Compound & Symmetry & Case & Method & Remark & Result \\
\hline
zinc-blende gallium arsenide & F4̄3m & C_As-Te_As complex, charge 0, atom: Te with 4 Ga at 2.67 to 2.76 Å, part of the defect & r²SCAN & - & Bader charge of Te (ground state) -0.50 e \\
TiN(001)/monoclinic ZrO₂(010)/TiN(001) capacitor with excess oxygen (5.5 atoms/nm²) & - & O atom (bonded to 2 Zr at 1.99 to 2.18 Å and 1 La at 2.19 Å; bonded to the added La; 2.6 Å into the monoclinic ZrO2(010) from the electrode's outer plane) at La on Ti's site (0.6 Å outside the electrode's outer plane) in a stack & r2SCAN ΔSCF & atoms' shifts narrowly missed their lab check; one small model of the interface; the shift's zero is unsure by a few tenths of an eV & core-level O 1s binding-energy shift (relative to the mean line 3 to 5.5 Å from the metal in the monoclinic ZrO2(010) without the defect) -0.71 eV \\
amorphous In-Zn-O with In:Zn = 5:1 & - & O atom (neighbours In at 2.01 Å (which has 6 O), In at 2.12 Å (6 O), In at 2.16 Å (5 O); 2.68 Å from the defect) at interstitial H (charge -1; as H on metal; nearest metals In at 1.8 Å, Zn at 1.9 Å, In at 2.8 Å, Zn at 2.9 Å and In at 2.9 Å) & r²SCAN & not checked against measurements; a learned potential made the glass; usually not the lowest form at this charge; without the cell's charged background, about 0.2 eV higher per unit of positive charge; with the core hole its sign may differ & initial-state O 1s binding-energy shift (relative to its element's mean in the defect-free film) -0.58 eV; initial-state O 1s binding-energy shift (relative to the same atom without the defect) -0.68 eV \\
the reaction SiH3Cl* → SiH2Cl* + H* on Si-terminated IrSi(011) (axes b < a < c) precovered with 8.9 Cl per nm² & - & 1.57 nm² cell & harmonic transition-state theory on RPBE//rev-vdW-DF2 & the saddle has no imaginary mode on a rigid slab; DFT didn't follow the whole path; the reactant is unbound in this method, so this means little & log10 of the forward rate constant in s⁻¹ (200 °C) -4.8; log10 of the forward rate constant in s⁻¹ (300 °C) -2.1; log10 of the forward rate constant in s⁻¹ (400 °C) -0.2 \\
amorphous oxide with a metal composition of In:Ga:Zn = 2:1:1 & - & O atom (bonded to 2 In and 1 Ga; to 3 In and 1 Ga without the defect; 2.74 Å from the defect) at an O vacancy holding one H (charge -1; as H on metal; the missing O was bonded to 3 In and 1 Zn; nearest metals In at 1.8 Å, In at 2.1 Å, Zn at 2.2 Å, In at 2.3 Å and Ga at 3.2 Å) & HSE06 on r2SCAN geometries & such values missed their lab check; a learned potential made the glass; it may ionize in a larger cell; metals trap two of the electrons, and in HSE06 such forms are almost never as stable as charge +1 & quadrupole coupling C_Q of ¹⁷O 4.89 MHz \\
O-vacancy defect near the interface of an amorphous ZrO₂ film on amorphous SiO₂ & - & 4.0 Å into the amorphous ZrO2 from interface 2, at a site bonded to 3 Zr & TASK & one site in one model; a nearby site is lower; a lower state of another sort isn't counted; a lower structure may be missing; the same calculation in HSE06 missed its lab check & transition level above valence band of amorphous ZrO2 (+2/+1) 2.51 eV \\
P migration along the hcp Ru (112̄2)[11̄00] symmetric tilt GB & - & - & RPBE & the same calculation in r2SCAN missed its lab check & energy of the substitutional P above the most stable state of P there 0.00 eV; energy of the pair of substitutional P and a vacancy on Ru sites above the most stable state of P there 1.50 eV; energy of the P interstitial or interstitialcy above the most stable state of P there 0.34 eV \\
migration of Fe atoms along the symmetric Σ7 [1̄11] tilt grain boundary on the (321) plane in fcc Al & - & - & RPBE & the same calculation in r2SCAN missed its lab check & migration barrier of the Fe interstitial or interstitialcy (along [-111]) 1.26 eV; migration barrier of the Fe interstitial or interstitialcy (along [1-45]) 1.26 eV \\
trivalent Si (one dangling bond, neighbors Ge, O and Si) near the interface between SiO₂ and (001)-oriented Si₀.₅Ge₀.₅ epitaxially strained to Si & - & 0.7 Å into the Si0.5Ge0.5 from interface 2, total charge 0, reaction: Si• + H2O → Si-OH + H & RPBE & one path at one site in one model; the released atom ends up bonded, not free; the bonds that change differ from those named; only one step of a longer route, starting from an intermediate; not checked against measurements & reverse barrier 0.76 eV \\
amorphous oxide with a metal composition of In:Ga:Zn = 1:2:1 & - & O atom (bonded to 1 In, 2 Ga and 1 Zn; 3.46 Å from the defect) at interstitial H (charge +1; as a hydroxyl; nearest metals In at 2.6 Å, Zn at 2.7 Å, In at 2.8 Å, Zn at 2.9 Å and In at 3.0 Å) & r²SCAN & not checked against measurements; a learned potential made the glass; without the cell's charged background, about 0.2 eV higher per unit of positive charge; with the core hole its sign may differ & initial-state O 1s binding-energy shift (relative to its element's mean in the defect-free film) -0.10 eV; initial-state O 1s binding-energy shift (relative to the same atom without the defect) -0.06 eV \\
O diffusion along the Σ5 (310)[001] symmetric tilt grain boundary in fcc Ag & - & - & GGA-PBEsol & the same calculation in r2SCAN missed its lab check & activation energy including any defect formation (along [001]) 0.36 eV; activation energy including any defect formation (along [1-30]) 0.72 eV; activation energy in the easiest direction minus the bulk's -0.12 eV; activation energy in the easiest direction minus the bulk's, plus the segregation energy -1.02 eV \\
ZrO₂ in the antipolar Pbca structure, dual-substituted on the cation sublattice with 9.38% Ga and 9.38% V & - & stress-free, one quasi-random Zr26Ga3V3O64 cell & r2SCAN+rVV10 & - & effective coordination number of O 3.1; mean bond length of O 2.079 Å \\